DFT results

At the optB86b-vdW level, a freestanding sheet of HfTaSe2Te2 [Cm] (1L) shows a density of states within about 0.2 eV of the Fermi level of 0.488 states/eV per atom.

At the vdW-DF3-opt2 level, the (1 1 0) surface of Hf2Mo2C3 [C2/m] (9.0 Å thick) shows a computed band gap of 0.00 eV.

At the GGA-PBEsol level, the (11-20) surface of KUF6 [R-3] (3.8 Å thick) shows a mean distance to the nearest neighbour of 2.138 Å, a distance between the film's outermost nuclei of 2.790 Å and a shortest distance between two atoms of 2.068 Å.

At the MACE-MPA-0 (machine-learned potential) level, Mn3ReAl2 [Amm2] shows a shear modulus (Hill average) of 92.87 GPa, a Young's modulus (Hill average) of 235.8 GPa, a highest zone-centre vibration of the computed cell of 296.7 cm⁻¹, an energy of mixing from Mn2Al and Re2Al in the I4/mmm structure of 3.84 meV/atom, a Poisson's ratio (Hill average) of 0.269 and a longitudinal speed of sound in a polycrystal of 5.747 km/s.

According to GGA-PBEsol, Cd2ZnHgSe2Te2 [Cm] has a volume of 29.7 Å³ per atom.

According to HSE, Sc2Te3 (scandium(III) telluride) [R-3c] has a hole mass (harmonic mean over directions) of 0.176 m_e.

According to r2SCAN+rVV10, the (10-10) surface of ScGaO3 [P6_3/mmc] (5.7 Å thick) (remark: doubtful: it includes the strain energy of another functional's geometry) has a surface energy of 1.11 J/m².

At the GGA-PBEsol level, a Zr-on-Al substitution (Zr(Al)) in inverse Heusler Mn2CoAl (1 in every 8 substituted) (remark: doubtful: the moment doesn't fit the electron count, so bands are partly filled on this k-mesh) shows a net spin moment of the cell of 16.85 μB and a largest spin moment on one atom of 2.523 μB.

At the MACE-MPA-0 (machine-learned potential) level, GdBiO3 [Cm] shows a volume of 17.9 Å³ per atom.

According to PET-OMat-S (machine-learned potential), YCuMoWO8 [P1] has a volume of 13.3 Å³ per atom.

At the r²SCAN level, the (0 1 0) surface of Cs2AgCl7 [I4/mmm] (7.6 Å thick) shows an ionization potential of 7.22 eV.

At the r²SCAN level, a Ge-on-Cu substitution (Ge(Cu)) in La2Cu2O5 [Pbam] (1 in every 8 substituted) shows a density of states within about 0.4 eV of the Fermi level of 0.185 states/eV per atom.

At the r²SCAN level, the (1 0 0) surface of SrAuZnSi2 [I-4m2] (4.3 Å thick) shows a mean distance to the nearest neighbour of 2.591 Å, a distance between the film's outermost nuclei of 2.372 Å and a shortest distance between two atoms of 2.382 Å.

At the r²SCAN level, a neutral interstitial O atom (O(i)) in LaThPt4Si4 [C2/m] (supercell of 30 atoms) shows a density of states within about 0.4 eV of the Fermi level of 0.426 states/eV per atom.

At the HSE level, a neutral Pd monovacancy (V(Pd)) in WPd12 [Im-3] (W-rich case, periodic cell with 26 atoms) (remark: doubtful: it includes the strain energy of another functional's geometry) shows a formation energy of 1.32 eV.

At the r²SCAN level, the (11-20) surface of KInSbH [R3m] (11.3 Å film) shows an electron affinity of 2.55 eV.

At the rVV10 level, a neutral S monovacancy (V(S)) (site 3 of 3) in W3MoS3Te5 [P1] (24-atom cell, chemical potentials of the pure elements) shows a formation energy of 3.74 eV.

According to PET-MAD-S 1.6 (machine-learned potential), Mg substituting for Al in β1-Cu3Al [Fm-3m] (1 in 8) has a substitution energy of 0.64 eV.

At the SevenNet-0 (machine-learned potential) level, VCo2NiSi5 [Imm2] shows a volume of 13.1 Å³ per atom.

At the GGA-PBEsol level, the (0 0 1) surface of Ni8ZnSi2 [Immm] (5.3 Å thick) shows a density of states within about 0.2 eV of the Fermi level of 1.141 states/eV per atom, a spin polarisation near the Fermi level of -50.04 % and a largest spin moment on one atom of 0.453 μB.

According to SCAN+rVV10, Cs2NaScH6 [Fm-3m] has a computed widest gap near the Fermi level of 3.280 eV and a computed gap between filled and empty levels of 3.280 eV.

According to HSE, the (10-10) surface of CeAgPb [P6_3mc] (8.4 Å thick) (remark: doubtful: it includes the strain energy of another functional's geometry) has a surface energy of 1.14 J/m².

At the HSE12s level, the (1 0 0) surface of CsCaBr3 (cesium calcium bromide) [Cmcm] (8.6 Å thick) shows an electron affinity of 2.14 eV.

According to GGA-PBEsol, SnHg3Se4 [I-42m] has a formation energy of -0.19 eV per atom.

At the r2SCAN+D3(BJ)-ATM level, the (001) surface of Mo2C [Pnnm] (10.5 Å film) shows a work function of 4.39 eV. Experimentally, Mo2C (phase not stated) has a work function of 4.74 eV.

According to LDA, a Te-on-Se substitution (Te(Se)) (site 4 of 5) in Hf4S3Se5 [P3m1] (1 in every 20 substituted) (remark: doubtful: it includes the strain energy of another functional's geometry) has a substitution energy of 0.91 eV.

At the rMGGAC level, a Te-on-As substitution (Te(As)) in CsMg4P2As [P4/mmm] (1 in every 4 substituted) shows a computed widest gap near the Fermi level of 1.786 eV and a computed gap between filled and empty levels of 0.000 eV.

According to r²SCAN, a P-on-O substitution (P(O)) (next to 2 Al) in Sr3Al2O6 (tristrontium aluminate) [I4/mmm] (1 in every 24 substituted) has a substitution energy of 7.85 eV.

According to mBEEF, an Y-on-La substitution (Y(La)) (13-fold site) in Mg4La2RhAg [Amm2] (1 in every 8 substituted) has a density of states within about 0.4 eV of the Fermi level of 0.589 states/eV per atom.

At the HISS level, a slab model of the (100) surface of Sr2Ni3 (roughly 8 Å in thickness, outermost Sr sites occupied by Eu) (remark: doubtful: the cells may be in different spin or electronic states, so their differences needn't come from the stated change) shows a work function of 2.61 eV.

According to CHGNet 0.3.0+D3(BJ) (machine-learned potential), RbFeO6I [P312] has a lowest optical phonon at the zone centre (negative if imaginary) of 59.45 cm⁻¹.

At the r²SCAN level, a neutral Ni vacancy in ScNiF5 [C2/c] (28-atom cell, from the pure elements) (remark: not the ground state; doubtful: the run may have ended in a false, metastable or unconverged electronic or spin state) shows a formation energy of 6.34 eV.